Crystal	Symmetry	Theory	Volume [Å³/atom]
TaAs	P-6m2	r2SCAN+rVV10	17.2